Simulation summary

At the SCAN level, MnVTa₂ in P2/m (+2% (001) biaxial strain, out-of-plane dimension fixed) shows a calculated Eg of 0.00 eV.
According to revPBE, C15 Cr₂Nb in Fd-3m (+1% isotropic strain within the (111) plane) has a calculated Eg of 0.00 eV.
At the GLLB-SC level, ZrHfN₂F₂ in P-4m2 (uniaxial [110] strain of +3%) shows a calculated Eg of 5.86 eV.
At the PET-OMAD-S (machine-learned potential) level, Cd₂STe in P3m1 (-0.75% isotropic strain within the (0001) plane) (remark: without LO-TO splitting) shows a maximum zone-center phonon frequency (no LO-TO splitting) of 257 cm⁻¹.